Relaxed structures from a DFT study of these cases:
- the reaction Al* + F* + CH3OH(g) → Al(OCH3)* + HF(g) at a top Al atom (originally bonded to 3 N and 3 F) on AlN(0001), with three F for every four top Al atoms
- the reaction Al* + F* + Si(CH3)3(OCH3)(g) → Al(OCH3)* + SiF(CH3)3(g) at a top Al atom (originally bonded to 3 N and 3 F) on AlN(0001), with three F for every four top Al atoms
- a top Al atom (originally bonded to 3 N and 3 F) carrying 1 OCH3 (the surface has 1 F fewer) on AlN(0001), with three F for every four top Al atoms

They can include metastable forms and reference structures, such as a clean host or a free molecule. Learned potentials proposed many of the starting structures, and made any amorphous part.

A slab (Al64CF11H15N64O), relaxed in r2SCAN+rVV10 with the first 76 atoms held:
156
Lattice="12.415 0 0 -6.2075 10.7517 0 0 0 30" pbc="T T F"
H 1.543 0.901 6
H 4.665 0.901 6
H 7.751 0.901 6
H 10.872 0.901 6
H 0 3.574 6
H 6.208 3.574 6
H -1.561 6.277 6
H 1.561 6.277 6
H 4.647 6.277 6
H 7.768 6.277 6
H -3.103 8.949 6
H 3.104 8.949 6
N 1.554 0.895 7.023
N 4.654 0.895 7.023
N 7.761 0.895 7.023
N 10.862 0.895 7.023
N 0 3.586 7.022
N 3.104 3.584 7.022
N 6.208 3.586 7.022
N 9.311 3.584 7.022
N -1.55 6.271 7.023
N 1.55 6.271 7.023
N 4.658 6.271 7.023
N 7.758 6.271 7.023
N -3.104 8.962 7.022
N 0 8.96 7.022
N 3.104 8.962 7.022
N 6.208 8.96 7.022
Al 0 1.792 7.617
Al 6.208 1.792 7.617
Al 3.104 1.865 7.586
Al 9.311 1.865 7.586
Al -1.615 4.443 7.586
Al 1.616 4.443 7.586
Al 4.592 4.443 7.586
Al 7.823 4.443 7.586
Al -3.104 7.168 7.617
Al 0 7.241 7.586
Al 3.104 7.168 7.617
Al 6.208 7.241 7.586
Al -4.719 9.819 7.586
Al -1.488 9.819 7.586
Al 1.488 9.819 7.586
Al 4.719 9.819 7.586
N 0 1.792 9.481
N 3.104 1.792 9.481
N 6.207 1.792 9.481
N 9.311 1.792 9.481
N -1.552 4.48 9.481
N 1.552 4.48 9.481
N 4.656 4.48 9.481
N 7.759 4.48 9.481
N -3.104 7.168 9.481
N 0 7.168 9.481
N 3.104 7.168 9.481
N 6.207 7.168 9.481
N -4.656 9.856 9.481
N -1.552 9.856 9.481
N 1.552 9.856 9.481
N 4.656 9.856 9.481
Al 1.552 0.896 10.069
Al 4.656 0.896 10.069
Al 7.759 0.896 10.069
Al 10.863 0.896 10.069
Al 0 3.584 10.069
Al 3.104 3.584 10.069
Al 6.207 3.584 10.069
Al 9.311 3.584 10.069
Al -1.552 6.272 10.069
Al 1.552 6.272 10.069
Al 4.656 6.272 10.069
Al 7.759 6.272 10.069
Al -3.104 8.96 10.069
Al 0 8.96 10.069
Al 3.104 8.96 10.069
Al 6.208 8.96 10.069
N 7.747 0.897 11.939
N 10.897 0.88 11.925
N -0.029 3.573 11.947
N 3.095 3.58 11.931
N 6.213 3.577 11.929
N 9.306 3.593 11.94
N 1.546 6.278 11.935
N 4.651 6.285 11.93
N 3.096 8.986 11.948
N 1.564 0.903 11.963
N 4.652 0.903 11.964
N -1.546 6.262 11.984
N 7.753 6.275 11.964
N 6.212 8.946 11.964
N -3.096 8.952 11.982
N 0.015 8.957 11.986
Al 9.334 1.779 12.475
Al 1.53 4.474 12.506
Al 4.658 4.479 12.493
Al 3.097 7.191 12.513
Al 0.007 1.789 12.588
Al 3.107 1.811 12.609
Al 6.207 1.8 12.576
Al -1.572 4.46 12.619
Al 7.75 4.475 12.57
Al -3.104 7.141 12.582
Al 0.012 7.16 12.623
Al 6.192 7.158 12.608
Al -4.67 9.866 12.566
Al -1.528 9.867 12.575
Al 1.559 9.882 12.621
Al 4.663 9.852 12.581
N 9.383 1.75 14.289
N 1.504 4.465 14.349
N 4.664 4.48 14.327
N 7.74 4.469 14.448
N 3.088 7.217 14.355
N 0.021 1.782 14.465
N 6.209 1.81 14.45
N 3.12 1.874 14.524
N -1.623 4.422 14.547
N 0.056 7.131 14.54
N 6.142 7.119 14.522
N -3.107 7.156 14.487
N 4.676 9.843 14.46
N -4.652 9.859 14.464
N -1.541 9.86 14.481
N 1.568 9.945 14.551
Al -3.101 8.959 14.812
Al 10.88 0.885 15.032
Al 7.82 1.055 15.022
Al 9.202 3.453 15.017
Al 3.098 3.73 14.989
Al 1.665 6.203 15.001
Al 4.524 6.209 14.989
Al 1.568 0.921 15.127
Al 4.672 0.93 15.119
Al -0.002 3.566 15.078
Al 6.175 3.6 15.077
Al 7.732 6.241 15.119
Al 6.197 8.939 15.123
Al 3.121 8.972 15.081
Al -1.545 6.239 15.157
Al 0.032 8.966 15.156
O 3.084 5.381 16.219
F 8.156 2.463 16.267
F 10.595 1.042 16.662
F 0.328 3.761 16.702
F 5.713 3.82 16.671
F 3.142 8.589 16.704
F 1.657 0.879 16.774
F 4.798 0.88 16.766
F 7.795 6.134 16.766
F -1.558 6.27 16.807
F 0.007 8.938 16.805
F 6.305 8.901 16.768
C 3.062 5.379 17.701
H 2.166 4.85 18.019
H 3.959 4.87 18.044
H 3.046 6.414 18.034

A slab (Al64CF11H15N64O), relaxed in r2SCAN+rVV10 with the first 76 atoms held:
156
Lattice="12.415 0 0 -6.2075 10.7517 0 0 0 30" pbc="T T F"
H 1.543 0.901 6
H 4.665 0.901 6
H 7.751 0.901 6
H 10.872 0.901 6
H 0 3.574 6
H 6.208 3.574 6
H -1.561 6.277 6
H 1.561 6.277 6
H 4.647 6.277 6
H 7.768 6.277 6
H -3.103 8.949 6
H 3.104 8.949 6
N 1.554 0.895 7.023
N 4.654 0.895 7.023
N 7.761 0.895 7.023
N 10.862 0.895 7.023
N 0 3.586 7.022
N 3.104 3.584 7.022
N 6.208 3.586 7.022
N 9.311 3.584 7.022
N -1.55 6.271 7.023
N 1.55 6.271 7.023
N 4.658 6.271 7.023
N 7.758 6.271 7.023
N -3.104 8.962 7.022
N 0 8.96 7.022
N 3.104 8.962 7.022
N 6.208 8.96 7.022
Al 0 1.792 7.617
Al 6.208 1.792 7.617
Al 3.104 1.865 7.586
Al 9.311 1.865 7.586
Al -1.615 4.443 7.586
Al 1.616 4.443 7.586
Al 4.592 4.443 7.586
Al 7.823 4.443 7.586
Al -3.104 7.168 7.617
Al 0 7.241 7.586
Al 3.104 7.168 7.617
Al 6.208 7.241 7.586
Al -4.719 9.819 7.586
Al -1.488 9.819 7.586
Al 1.488 9.819 7.586
Al 4.719 9.819 7.586
N 0 1.792 9.481
N 3.104 1.792 9.481
N 6.207 1.792 9.481
N 9.311 1.792 9.481
N -1.552 4.48 9.481
N 1.552 4.48 9.481
N 4.656 4.48 9.481
N 7.759 4.48 9.481
N -3.104 7.168 9.481
N 0 7.168 9.481
N 3.104 7.168 9.481
N 6.207 7.168 9.481
N -4.656 9.856 9.481
N -1.552 9.856 9.481
N 1.552 9.856 9.481
N 4.656 9.856 9.481
Al 1.552 0.896 10.069
Al 4.656 0.896 10.069
Al 7.759 0.896 10.069
Al 10.863 0.896 10.069
Al 0 3.584 10.069
Al 3.104 3.584 10.069
Al 6.207 3.584 10.069
Al 9.311 3.584 10.069
Al -1.552 6.272 10.069
Al 1.552 6.272 10.069
Al 4.656 6.272 10.069
Al 7.759 6.272 10.069
Al -3.104 8.96 10.069
Al 0 8.96 10.069
Al 3.104 8.96 10.069
Al 6.208 8.96 10.069
N -0.017 3.557 11.937
N 3.108 3.581 11.941
N 1.545 6.278 11.928
N 4.641 6.267 11.901
N 7.789 6.269 11.924
N 3.099 8.973 11.944
N 6.197 8.955 11.943
N 1.553 0.895 11.978
N 4.649 0.915 11.978
N 7.746 0.905 11.982
N 10.87 0.874 11.965
N 6.221 3.599 11.955
N 9.314 3.587 11.958
N -1.523 6.266 11.956
N -3.108 8.97 11.969
N -0.011 8.954 11.977
Al 1.535 4.474 12.498
Al 4.657 4.498 12.547
Al 6.201 7.141 12.485
Al -3.074 7.158 12.525
Al 3.105 7.17 12.514
Al -0.006 1.78 12.607
Al 3.089 1.817 12.624
Al 6.187 1.828 12.581
Al 9.338 1.799 12.554
Al -1.545 4.472 12.588
Al 7.775 4.497 12.592
Al 0.022 7.157 12.625
Al 1.545 9.84 12.568
Al 4.658 9.829 12.624
Al -4.692 9.851 12.588
Al -1.552 9.874 12.592
N 1.505 4.471 14.329
N 6.188 7.042 14.292
N 3.099 7.184 14.337
N 9.327 1.788 14.444
N 4.665 4.515 14.406
N -3.037 7.165 14.391
N -0.022 1.768 14.493
N 3.077 1.877 14.545
N 6.21 1.855 14.499
N -1.544 4.464 14.47
N 7.796 4.547 14.494
N -4.723 9.808 14.498
N 4.665 9.776 14.533
N -1.589 9.883 14.501
N 1.527 9.877 14.471
N 0.073 7.138 14.555
Al 7.762 0.922 14.787
Al -3.144 8.936 14.877
Al 3.077 3.759 15.015
Al 1.686 6.2 15.027
Al 7.773 6.386 14.971
Al 10.862 0.84 15.118
Al 1.525 0.884 15.129
Al 4.632 0.951 15.147
Al 0.013 3.575 15.053
Al 9.322 3.592 15.109
Al 6.21 3.689 15.089
Al -1.521 6.247 15.102
Al 4.585 6.319 15.077
Al 6.167 8.703 15.147
Al 3.069 8.897 15.103
Al -0.005 8.953 15.169
O 2.975 5.345 16.259
F 4.984 7.644 16.33
F 7.609 7.718 16.262
F 2.486 8.505 16.633
F 0.34 3.757 16.683
F 6.028 4.058 16.713
F -1.806 6.32 16.734
F 1.583 0.69 16.776
F 10.691 0.728 16.763
F 4.726 1.064 16.794
F 9.171 3.457 16.75
F -0.246 9.027 16.8
C 2.98 5.376 17.729
H 2.945 6.417 18.042
H 2.11 4.831 18.087
H 3.899 4.903 18.071

A slab (Al64CF11H15N64O), relaxed in r2SCAN+rVV10 with the first 76 atoms held:
156
Lattice="12.415 0 0 -6.2075 10.7517 0 0 0 30" pbc="T T F"
H 1.543 0.901 6
H 4.665 0.901 6
H 7.751 0.901 6
H 10.872 0.901 6
H 0 3.574 6
H 6.208 3.574 6
H -1.561 6.277 6
H 1.561 6.277 6
H 4.647 6.277 6
H 7.768 6.277 6
H -3.103 8.949 6
H 3.104 8.949 6
N 1.554 0.895 7.023
N 4.654 0.895 7.023
N 7.761 0.895 7.023
N 10.862 0.895 7.023
N 0 3.586 7.022
N 3.104 3.584 7.022
N 6.208 3.586 7.022
N 9.311 3.584 7.022
N -1.55 6.271 7.023
N 1.55 6.271 7.023
N 4.658 6.271 7.023
N 7.758 6.271 7.023
N -3.104 8.962 7.022
N 0 8.96 7.022
N 3.104 8.962 7.022
N 6.208 8.96 7.022
Al 0 1.792 7.617
Al 6.208 1.792 7.617
Al 3.104 1.865 7.586
Al 9.311 1.865 7.586
Al -1.615 4.443 7.586
Al 1.616 4.443 7.586
Al 4.592 4.443 7.586
Al 7.823 4.443 7.586
Al -3.104 7.168 7.617
Al 0 7.241 7.586
Al 3.104 7.168 7.617
Al 6.208 7.241 7.586
Al -4.719 9.819 7.586
Al -1.488 9.819 7.586
Al 1.488 9.819 7.586
Al 4.719 9.819 7.586
N 0 1.792 9.481
N 3.104 1.792 9.481
N 6.207 1.792 9.481
N 9.311 1.792 9.481
N -1.552 4.48 9.481
N 1.552 4.48 9.481
N 4.656 4.48 9.481
N 7.759 4.48 9.481
N -3.104 7.168 9.481
N 0 7.168 9.481
N 3.104 7.168 9.481
N 6.207 7.168 9.481
N -4.656 9.856 9.481
N -1.552 9.856 9.481
N 1.552 9.856 9.481
N 4.656 9.856 9.481
Al 1.552 0.896 10.069
Al 4.656 0.896 10.069
Al 7.759 0.896 10.069
Al 10.863 0.896 10.069
Al 0 3.584 10.069
Al 3.104 3.584 10.069
Al 6.207 3.584 10.069
Al 9.311 3.584 10.069
Al -1.552 6.272 10.069
Al 1.552 6.272 10.069
Al 4.656 6.272 10.069
Al 7.759 6.272 10.069
Al -3.104 8.96 10.069
Al 0 8.96 10.069
Al 3.104 8.96 10.069
Al 6.208 8.96 10.069
N -0.011 3.563 11.948
N 3.097 3.587 11.946
N 1.536 6.28 11.918
N 4.655 6.254 11.887
N 7.787 6.27 11.928
N 6.194 8.95 11.947
N 3.101 8.969 11.937
N 1.547 0.896 11.978
N 4.647 0.921 11.978
N 7.749 0.9 11.989
N 10.87 0.874 11.967
N 6.229 3.591 11.95
N 9.318 3.588 11.958
N -1.527 6.271 11.958
N -3.109 8.972 11.974
N -0.008 8.962 11.979
Al 1.532 4.495 12.535
Al 4.661 4.487 12.534
Al 6.197 7.135 12.493
Al -3.078 7.157 12.532
Al 3.111 7.151 12.469
Al -0.009 1.785 12.614
Al 3.082 1.821 12.623
Al 6.19 1.825 12.584
Al 9.339 1.801 12.554
Al -1.542 4.477 12.592
Al 7.777 4.496 12.591
Al 0.022 7.163 12.629
Al 1.555 9.833 12.573
Al 4.653 9.826 12.621
Al -4.698 9.852 12.585
Al -1.55 9.881 12.59
N 6.175 7.033 14.308
N 3.142 7.137 14.261
N 9.329 1.795 14.444
N 1.502 4.533 14.379
N 4.68 4.485 14.382
N -3.052 7.171 14.407
N -0.033 1.774 14.506
N 6.219 1.843 14.506
N 3.063 1.884 14.541
N -1.543 4.476 14.477
N 7.8 4.547 14.491
N 0.057 7.168 14.543
N -4.733 9.808 14.496
N 4.645 9.767 14.533
N -1.589 9.9 14.5
N 1.562 9.86 14.494
Al 7.774 0.914 14.787
Al -3.142 8.952 14.851
Al 3.078 3.775 15.005
Al 7.762 6.383 14.985
Al 10.848 0.834 15.119
Al 1.517 0.889 15.131
Al 0.019 3.596 15.07
Al 9.326 3.598 15.106
Al 6.218 3.682 15.084
Al -1.515 6.262 15.095
Al 1.713 6.314 15.122
Al 4.58 6.277 15.056
Al 6.156 8.705 15.139
Al 3.071 8.802 15.069
Al 4.625 0.966 15.153
Al -0.003 8.965 15.175
O 3.084 5.341 16.259
F 4.849 7.728 16.295
F 7.541 7.701 16.284
F 2.108 7.935 16.347
F 0.324 3.718 16.71
F 6.051 4.109 16.7
F -1.735 6.369 16.737
F 1.56 0.663 16.775
F 10.6 0.66 16.756
F 4.681 1.159 16.796
F 9.182 3.468 16.75
F -0.204 9.23 16.797
C 3.091 5.303 17.726
H 2.243 4.706 18.058
H 4.03 4.858 18.051
H 3.001 6.322 18.095

A slab (Al64CF11H15N64O), relaxed in r2SCAN+rVV10 with the first 76 atoms held:
156
Lattice="12.415 0 0 -6.2075 10.7517 0 0 0 30" pbc="T T F"
H 1.543 0.901 6
H 4.665 0.901 6
H 7.751 0.901 6
H 10.872 0.901 6
H 0 3.574 6
H 6.208 3.574 6
H -1.561 6.277 6
H 1.561 6.277 6
H 4.647 6.277 6
H 7.768 6.277 6
H -3.103 8.949 6
H 3.104 8.949 6
N 1.554 0.895 7.023
N 4.654 0.895 7.023
N 7.761 0.895 7.023
N 10.862 0.895 7.023
N 0 3.586 7.022
N 3.104 3.584 7.022
N 6.208 3.586 7.022
N 9.311 3.584 7.022
N -1.55 6.271 7.023
N 1.55 6.271 7.023
N 4.658 6.271 7.023
N 7.758 6.271 7.023
N -3.104 8.962 7.022
N 0 8.96 7.022
N 3.104 8.962 7.022
N 6.208 8.96 7.022
Al 0 1.792 7.617
Al 6.208 1.792 7.617
Al 3.104 1.865 7.586
Al 9.311 1.865 7.586
Al -1.615 4.443 7.586
Al 1.616 4.443 7.586
Al 4.592 4.443 7.586
Al 7.823 4.443 7.586
Al -3.104 7.168 7.617
Al 0 7.241 7.586
Al 3.104 7.168 7.617
Al 6.208 7.241 7.586
Al -4.719 9.819 7.586
Al -1.488 9.819 7.586
Al 1.488 9.819 7.586
Al 4.719 9.819 7.586
N 0 1.792 9.481
N 3.104 1.792 9.481
N 6.207 1.792 9.481
N 9.311 1.792 9.481
N -1.552 4.48 9.481
N 1.552 4.48 9.481
N 4.656 4.48 9.481
N 7.759 4.48 9.481
N -3.104 7.168 9.481
N 0 7.168 9.481
N 3.104 7.168 9.481
N 6.207 7.168 9.481
N -4.656 9.856 9.481
N -1.552 9.856 9.481
N 1.552 9.856 9.481
N 4.656 9.856 9.481
Al 1.552 0.896 10.069
Al 4.656 0.896 10.069
Al 7.759 0.896 10.069
Al 10.863 0.896 10.069
Al 0 3.584 10.069
Al 3.104 3.584 10.069
Al 6.207 3.584 10.069
Al 9.311 3.584 10.069
Al -1.552 6.272 10.069
Al 1.552 6.272 10.069
Al 4.656 6.272 10.069
Al 7.759 6.272 10.069
Al -3.104 8.96 10.069
Al 0 8.96 10.069
Al 3.104 8.96 10.069
Al 6.208 8.96 10.069
N 10.878 0.886 11.942
N -0.036 3.573 11.946
N 3.088 3.582 11.922
N 6.219 3.576 11.911
N 9.303 3.587 11.941
N 4.659 6.26 11.926
N 3.114 8.946 11.95
N 1.547 0.899 11.956
N 4.656 0.914 11.959
N 7.764 0.879 11.954
N -1.539 6.27 11.988
N 1.55 6.283 11.957
N 7.766 6.297 11.965
N -0.011 8.948 11.992
N -3.089 8.979 11.966
N 6.207 8.963 11.957
Al 6.212 1.81 12.539
Al 9.338 1.792 12.507
Al 1.526 4.47 12.509
Al 4.66 4.456 12.515
Al 7.744 4.48 12.525
Al 0 1.788 12.594
Al 3.088 1.809 12.572
Al -1.576 4.469 12.615
Al -3.078 7.196 12.574
Al 3.127 7.151 12.568
Al 6.173 7.177 12.559
Al 1.561 9.821 12.56
Al -4.658 9.861 12.598
Al -1.548 9.889 12.627
Al 4.659 9.853 12.591
Al 0.014 7.158 12.654
N 1.491 4.448 14.349
N 4.673 4.379 14.332
N 6.285 1.815 14.405
N 9.334 1.779 14.375
N 7.723 4.528 14.386
N 3.182 7.126 14.429
N -0.011 1.786 14.475
N 3.076 1.857 14.462
N -1.645 4.426 14.527
N 6.157 7.15 14.457
N -3.094 7.203 14.47
N 1.587 9.836 14.461
N -4.669 9.865 14.478
N 4.653 9.853 14.476
N -1.542 9.969 14.537
N 0.053 7.136 14.619
Al 7.799 0.89 14.773
Al 7.74 6.301 14.778
Al 4.679 1.098 15.049
Al 9.151 3.519 15.033
Al 3.088 3.689 14.987
Al 1.7 6.166 15.037
Al 1.55 0.912 15.099
Al 10.862 0.891 15.075
Al -0.027 3.575 15.074
Al 4.675 6.069 15.13
Al 3.139 8.901 15.085
Al 6.196 8.949 15.102
Al -3.104 9.018 15.135
Al 6.205 3.605 15.243
Al -1.58 6.236 15.164
Al 0.009 9.004 15.165
F 7.937 3.03 16.331
O 3.041 5.252 16.264
F 4.922 2.44 16.351
F 5.89 5.15 16.352
F 1.735 1.027 16.745
F 10.603 1.079 16.706
F 0.243 3.833 16.702
F 2.993 8.627 16.723
F 6.136 8.728 16.745
F -1.838 6.108 16.797
F -3.077 8.932 16.782
F 0.068 9.31 16.795
C 3.008 5.222 17.732
H 2.103 4.705 18.045
H 3.893 4.695 18.084
H 3.014 6.249 18.093
